Calculated properties

When the etch step *La + *OH + HF(g) → *La-F + H2O(g) (HF turning OH into H2O) on hydroxylated hexagonal La2O3(0001), with 10.0 OH per nm² (1.20 nm² cell) is calculated with HSE06-D3(BJ)//r2SCAN+rVV10 (remark: the surface has many forms, and lower ones may exist; the surface is metastable, as it has a lower form), the calculated gap between the highest occupied and lowest unoccupied levels of the thin slab before reaction, including surface states is 4.35 eV, the energy of the highest occupied state of the initial slab, referenced to vacuum is -5.24 eV, the E_LUMO (slab, before reaction, vs. vacuum) is -0.89 eV, the calculated E_g (thin slab with surface states, after the step, any gaseous product desorbed) is 4.41 eV, the highest occupied energy level of the slab relative to vacuum after the reaction step and removal of any gaseous product is -5.25 eV and the slab LUMO energy vs. vacuum after reaction, with any gas-phase product removed is -0.84 eV.
We ran HSE06-D3(BJ)//r2SCAN+rVV10 on the etch step (*O)2SiF2 + HF(g) → (*O)SiF3 + *OH (HF breaking the Si-O back bond, with a neighbouring group of the surface as the proton's relay; once the site has reacted with 1 HF) on amorphous SiO2 surface bearing 1.4 free OH groups per square nanometer (at the Si that starts bonded to F at 1.58, F at 1.58, O at 1.59 and O at 1.61 Å, whose 1.61 Å bond breaks, 1.45 nm² cell) (remark: one patch of a glass that a learned potential made; one site of one small amorphous model; the surface is metastable, as it has a lower form) and found that its calculated gap between the highest occupied and lowest unoccupied levels of the thin slab before reaction, including surface states is 7.12 eV, its energy of the highest occupied state of the initial slab, referenced to vacuum is -9.14 eV and its E_LUMO (slab, before reaction, vs. vacuum) is -2.01 eV.
We ran HSE06-D3(BJ)//r2SCAN+rVV10 on the etch step F2(g) → F (on a further Si and a further Ge) + F (on a further Si), with the surface's Si-Ge parted (the first reaction of F2 near the Si-Ge dimer bond of (*GeF)(*Si)2SiF) on F-terminated Si0.5Ge0.5(100)-(2×1) with one F per dimer atom (near the site: one Ge that starts bonded to F at 1.75, Si at 2.40, Si at 2.47 and Ge at 2.44 Å, 1.22 nm² cell) (remark: its k-points omit Γ, so the gap may be too wide; one random arrangement of the alloy) and found that its calculated gap between the highest occupied and lowest unoccupied levels of the thin slab before reaction, including surface states is 1.82 eV, its energy of the highest occupied state of the initial slab, referenced to vacuum is -7.38 eV, its E_LUMO (slab, before reaction, vs. vacuum) is -5.55 eV, its calculated electronic band gap of the thin slab in the transition structure, with surface states included is 1.30 eV and its calculated energy gap E_g of the thin slab with its surface states after reaction, before product desorption is 1.77 eV.
We ran HSE06-D3(BJ)//r2SCAN+rVV10 on the reaction Si2Cl6 → SiCl3* + SiCl3* (dissociative adsorption; SiCl3 = trichlorosilyl) on bare Cu2O(111) (1.24 nm² cell) (remark: other bonds change too) and found that its calculated post-reaction bandgap of the thin slab with surface states included and any volatile product desorbed is 1.14 eV, its slab HOMO energy vs. vacuum after reaction (any gas-phase product removed) is -5.99 eV and its energy of the slab's lowest unoccupied state relative to the vacuum level after reaction and removal of any gas-phase product is -4.85 eV.
When the etch step (*N)2(*NH)Si(NH2) + HCl(g) → (*N)(*NH)SiCl(NH2) + *NH (HCl breaking the Si-N back bond (to *N)) on amorphous Si3N4 with 4.3 NH2 and 4.3 NH per nm² (at the Si that starts bonded to N at 1.71, N at 1.71, N at 1.81 and N at 1.85 Å, whose 1.85 Å bond breaks, 1.16 nm² cell) is calculated with HSE06-D3(BJ)//r2SCAN+rVV10 (remark: one patch of a glass that a learned potential made; one site of one small amorphous model; the surface is metastable, as it has a lower form), the calculated gap between the highest occupied and lowest unoccupied levels of the thin slab before reaction, including surface states is 4.34 eV, the energy of the highest occupied state of the initial slab, referenced to vacuum is -5.17 eV and the E_LUMO (slab, before reaction, vs. vacuum) is -0.83 eV.
When the etch step (*N)(*O)2SiF + H2O(g) → (*O)2SiF(OH) + *NH (H2O breaking the Si-N back bond) on amorphous Si2N2O with 1.7 NH2, 3.4 OH and 3.4 NH per nm² (at the Si that starts bonded to F at 1.59, O at 1.62, O at 1.62 and N at 1.70 Å, whose 1.70 Å bond breaks, 1.18 nm² cell) is calculated with HSE06-D3(BJ)//r2SCAN+rVV10 (remark: its edge-sharing tetrahedra may be unusually reactive; one patch of a glass that a learned potential made; one site of one small amorphous model; the path runs on past a lower adduct; the surface is metastable, as it has a lower form), the calculated energy gap E_g of the thin slab with its surface states after reaction, before product desorption is 5.17 eV.
When the etch step (*Si)SnF3 → *SiF + SnF2(g) (SnF2 leaving; once the site has reacted with 2 F2; Sn in place of the reacting Si atom) on silicon (100) surface in the 2×1 reconstruction with one fluorine atom at each end of every dimer (1.18 nm² cell) is calculated with r2SCAN+rVV10 (remark: its k-points omit Γ, so the gap may be too wide; may include the relief of strain in an etched pit), the calculated E_g (thin slab with surface states, after the step, any gaseous product desorbed) is 1.56 eV.
When the reaction OH* → O* + H* (decomposition of an adsorbed fragment; the group's H moves to a surface N atom that is three or more bonds from its site, and its O atom bonds to a surface Al atom that is two bonds from its site) at two bonded surface atoms (Al-OH and N-H) on otherwise clean AlN(10-10) (1.23 nm² cell) is calculated with HSE06-D3(BJ)//r2SCAN+rVV10 (remark: its k-points omit Γ, so the gap may be too wide), the calculated gap between the highest occupied and lowest unoccupied levels of the unreacted thin slab (surface states included) is 4.19 eV, the energy of the slab's highest occupied state with respect to vacuum prior to reaction is -6.56 eV, the pre-reaction slab LUMO (vs. vacuum) is -2.37 eV and the calculated band gap E_g of the thin slab with its surface states in the product-adsorbed configuration is 3.90 eV.
When the reaction GaCl(g) → GaCl* (adsorption of a growth species) on clean GaP(110) (1.25 nm² cell) is calculated with r2SCAN+rVV10 (remark: its k-points omit Γ, so the gap may be too wide), the calculated surface-state-inclusive gap of the thin slab before adsorption is 1.88 eV and the calculated band gap of the slab model with the adsorbed molecule is 1.81 eV.
We ran r2SCAN+rVV10 on the reaction O-H* + O-Ta(NMe2)4* → (O)2Ta(NMe2)3* + HNMe2 (later ligand exchange; following O-H* + Ta(NMe2)5 → O-Ta(NMe2)4* + HNMe2; the grafted Ta is bonded to two O of the surface) on hydroxylated ZrO2(001) of the monoclinic phase, with 7.5 bridging OH groups per nm² (1.07 nm² cell) and found that its calculated gap between the highest occupied and lowest unoccupied levels of the unreacted thin slab (surface states included) is 2.65 eV and its calculated thin-slab band gap with surface states for the activated complex is 2.64 eV.
When the reaction O-H* + GaMe3 → O-GaMe2* + CH4 (first ligand exchange) on hydroxylated monoclinic HfO2(-111), with 2.3 terminal OH and 2.3 bridging OH per nm² (1.31 nm² cell) is calculated with HSE06-D3(BJ)//r2SCAN+rVV10, the calculated gap between the highest occupied and lowest unoccupied levels of the unreacted thin slab (surface states included) is 5.93 eV, the energy of the slab's highest occupied state with respect to vacuum prior to reaction is -7.75 eV and the pre-reaction slab LUMO (vs. vacuum) is -1.82 eV.
When the etch step (*Ge)(*GeF)GeF2 + HF(g) → (*GeF)GeF3 + *GeH (HF breaking the Ge-Ge back bond; once the site has reacted with 1 F2) on Ge(110) with a single fluorine atom chemisorbed on each first-layer germanium atom (1.36 nm² cell) is calculated with HSE06-D3(BJ)//r2SCAN+rVV10 (remark: its k-points omit Γ, so the gap may be too wide), the calculated gap between the highest occupied and lowest unoccupied levels of the thin slab before reaction, including surface states is 2.38 eV, the energy of the highest occupied state of the initial slab, referenced to vacuum is -7.91 eV, the E_LUMO (slab, before reaction, vs. vacuum) is -5.54 eV and the calculated energy gap E_g of the thin slab with its surface states after reaction, before product desorption is 2.35 eV.
We ran HSE06-D3(BJ)//r2SCAN+rVV10 on the reaction O-Ti(OiPr)3* + H2O → O-Ti(OH)(OiPr)2* + iPrOH (co-reactant's ligand exchange; following O-H* + Ti(OiPr)4 → O-Ti(OiPr)3* + iPrOH; the grafted Ti is bonded to one O and two OH of the surface) on (0001) surface of α-Al2O3, hydroxylated with 15.3 bridging OH per nm² (1.37 nm² cell) and found that its calculated gap between the highest occupied and lowest unoccupied levels of the unreacted thin slab (surface states included) is 5.59 eV, its energy of the slab's highest occupied state with respect to vacuum prior to reaction is -6.65 eV, its pre-reaction slab LUMO (vs. vacuum) is -1.06 eV, its calculated thin-slab band gap with surface states for the activated complex is 5.12 eV, its calculated post-reaction bandgap of the thin slab with surface states included and any volatile product desorbed is 5.34 eV and its slab HOMO energy vs. vacuum after reaction (any gas-phase product removed) is -6.46 eV.
When the reaction O-H* + O-TaCl4* → (O)2TaCl3* + HCl (later ligand exchange; following O-H* + TaCl5 → O-TaCl4* + HCl; the grafted Ta is bonded to one O and one OH of the surface) on amorphous InGaZnO4 with 6.9 OH per nm² (1.16 nm² cell) is calculated with r2SCAN+rVV10 (remark: one patch of a glass that a learned potential made), the calculated gap between the highest occupied and lowest unoccupied levels of the unreacted thin slab (surface states included) is 1.81 eV, the calculated thin-slab band gap with surface states for the activated complex is 1.85 eV and the calculated post-reaction bandgap of the thin slab with surface states included and any volatile product desorbed is 1.81 eV.
When the reaction Sb2(g) → Sb2* (adsorption of a growth species) on H-passivated InP(001) 2×2 surface (one H on each dimer, 1.39 nm² cell) is calculated with HSE06-D3(BJ)//r2SCAN+rVV10 (remark: its k-points omit Γ, so the gap may be too wide), the calculated surface-state-inclusive gap of the thin slab before adsorption is 1.90 eV, the E_HOMO (vs. vacuum) of the slab before adsorption is -5.30 eV, the E_LUMO of the slab before adsorption, referenced to the vacuum level is -3.40 eV, the calculated band gap of the slab model with the adsorbed molecule is 1.35 eV, the energy of the highest occupied slab level after adsorption, vacuum-referenced is -5.14 eV and the bottom of the unoccupied states of the slab with the molecule adsorbed, relative to the vacuum level is -3.79 eV.
We ran r2SCAN+rVV10 on the etch step Br2(g) → Br (on 1 As) + Br (on 1 In) (Br2 breaking its Br-Br bond) on clean InAs(110) surface (1.57 nm² cell) (remark: its k-points omit Γ, so the gap may be too wide; the saddle may be that of another motion) and found that its calculated electronic band gap of the thin slab in the transition structure, with surface states included is 1.00 eV.